DFT results

Measurements on ScCo (CsCl type, Pm-3m) find a band gap of 0 eV (a metal, no gap). ScCo (Pm-3m) (double counting: fixed, bands: r2scan, kelvin: 600, wavelength: 5000) was studied in r2SCAN+DMFT at 600 K with a fixed double counting, where its PM-phase bandgap Eg in the DMFT calculation of optical spectra equals 0.0 eV, its reflectivity at 5000 nm (DMFT) equals 88 % and its DMFT solar absorptance of a flat surface equals 43.7 %.